DFT results

CaY3Ga2 [Pmc21] was studied in DFT (r2SCAN), where its average QTAIM charge of Ca equals 1.19 e, its average QTAIM charge of Y equals 1.27 e and its average QTAIM charge of Ga equals -2.50 e.
Within r2SCAN+rVV10, Ca2PbI6 [R-3m] is found to have an average QTAIM charge of Ca of 1.52 e, an average QTAIM charge of Pb of 0.99 e and an average QTAIM charge of I of -0.67 e.
monoclinic In2Pd2Sr [C2/m, #12] was studied in DFT (r2SCAN), where its average QTAIM charge of Sr equals 1.43 e, its average QTAIM charge of Pd equals -0.85 e and its average QTAIM charge of In equals 0.13 e.
Within r2SCAN+rVV10, orthorhombic PtCa3Sb2 [Pnma, #62] is found to have an average QTAIM charge of Ca of 1.39 e, an average QTAIM charge of Pt of -1.41 e and an average QTAIM charge of Sb of -1.38 e.
Within r2SCAN+U+rVV10, orthorhombic dicesium tetrabromocuprate [Pnma, #62] is found to have an average QTAIM charge of Cs of 0.85 e, an average QTAIM charge of Cu of 0.77 e and an average QTAIM charge of Br of -0.62 e.
cubic IrMoNbTi [F-43m, #216] was studied in DFT (r2SCAN), where its average QTAIM charge of Ti equals 1.41 e, its average QTAIM charge of Nb equals 1.09 e, its average QTAIM charge of Mo equals -0.42 e and its average QTAIM charge of Ir equals -2.08 e.
monoclinic BiRhBa [C2/m, #12] was studied in r2SCAN+rVV10, where its average QTAIM charge of Ba equals 1.24 e, its average QTAIM charge of Rh equals -0.77 e and its average QTAIM charge of Bi equals -0.48 e.
monoclinic HfAgGe2O7 [C2, #5] was studied in DFT (r2SCAN), where its average QTAIM charge of Ag equals 1.08 e, its average QTAIM charge of Hf equals 2.78 e, its average QTAIM charge of Ge equals 2.52 e and its average QTAIM charge of O equals -1.27 e.
trigonal VFe2Sr3O9 [P-3m1, #164] was studied in r2SCAN+U, where its average QTAIM charge of Sr equals 1.64 e, its average QTAIM charge of Fe equals 1.94 e, its average QTAIM charge of V equals 2.38 e and its average QTAIM charge of O equals -1.24 e.
IrPSe [Pmn21] was studied in DFT (r2SCAN), where its average QTAIM charge of Ir equals 0.05 e, its average QTAIM charge of P equals 0.18 e and its average QTAIM charge of Se equals -0.24 e.
Within DFT (r2SCAN), hexagonal ZnHf4C2S [P-6m2, #187] is found to have an average QTAIM charge of Hf of 1.75 e, an average QTAIM charge of Zn of -1.04 e, an average QTAIM charge of C of -2.28 e and an average QTAIM charge of S of -1.42 e.
tetragonal Zn5CuRh4 [P4/mmm, #123] was studied in DFT (r2SCAN), where its average QTAIM charge of Rh equals -0.50 e, its average QTAIM charge of Cu equals -0.08 e and its average QTAIM charge of Zn equals 0.41 e.
orthorhombic IrMo2Ti3 [Cmmm, #65] was studied in DFT (r2SCAN), where its average QTAIM charge of Ti equals 1.25 e, its average QTAIM charge of Mo equals -0.90 e and its average QTAIM charge of Ir equals -1.95 e.
rhombohedral Y2SeF4 [R-3m, #166] was studied in DFT (r2SCAN), where its average QTAIM charge of Y equals 2.31 e, its average QTAIM charge of Se equals -1.32 e and its average QTAIM charge of F equals -0.82 e.
monoclinic Pb6Se5 [C2/m, #12] was studied in r2SCAN+rVV10, where its average QTAIM charge of Pb equals 0.77 e and its average QTAIM charge of Se equals -0.92 e.
trigonal ZnSr3Ge2O8 [P-3m1, #164] was studied in DFT (r2SCAN), where its average QTAIM charge of Sr equals 1.64 e, its average QTAIM charge of Zn equals 1.43 e, its average QTAIM charge of Ge equals 2.40 e and its average QTAIM charge of O equals -1.39 e.
rhombohedral VCu3Te3Se [R3m, #160] was studied in DFT (r2SCAN), where its average QTAIM charge of Cu equals 0.22 e, its average QTAIM charge of V equals 1.21 e, its average QTAIM charge of Te equals -0.40 e and its average QTAIM charge of Se equals -0.67 e.
monoclinic InZr2 [C2/m, #12] was studied in DFT (r2SCAN), where its average QTAIM charge of Zr equals 0.58 e and its average QTAIM charge of In equals -1.04 e.
Within DFT (r2SCAN), rhombohedral Fe2Mn7Hf3 [R-3m, #166] is found to have an average QTAIM charge of Hf of 1.33 e, an average QTAIM charge of Mn of -0.38 e and an average QTAIM charge of Fe of -0.65 e.
tetragonal RuNb3 [P4/mmm, #123] was studied in DFT (r2SCAN), where its average QTAIM charge of Nb equals 0.47 e and its average QTAIM charge of Ru equals -1.41 e.
trigonal W2Nb [P-3m1, #164] was studied in DFT (r2SCAN), where its average QTAIM charge of Nb equals 0.68 e and its average QTAIM charge of W equals -0.34 e.
cubic RhCoZrHf [F-43m, #216] was studied in DFT (r2SCAN), where its average QTAIM charge of Hf equals 1.47 e, its average QTAIM charge of Zr equals 1.50 e, its average QTAIM charge of Co equals -1.01 e and its average QTAIM charge of Rh equals -1.97 e.
monoclinic Pd5Ge2 [C2/c, #15] was studied in DFT (r2SCAN), where its average QTAIM charge of Pd equals -0.20 e and its average QTAIM charge of Ge equals 0.50 e.
Within DFT (r2SCAN), fluorite-type Sn2Pt is found to have an average QTAIM charge of Pt of -1.29 e and an average QTAIM charge of Sn of 0.64 e.